- bare rutile SnO2(110), ordered monolayer of the phosphonic acid C6H2F5O3P (R-PO(OH)2 → RPO3H* + H*, R = pentafluorophenyl, H* on a surface anion): optB88-vdW on rev-vdW-DF2 geometries (remark: this kind of calculation missed its lab check; sensitive to the slab's thickness; at one density or more, protons moved, so the layer isn't quite the equation's product) energetically most favorable coverage on a per-molecule basis (out of 1.86, 2.33 and 3.11) 1.86 molecules/nm²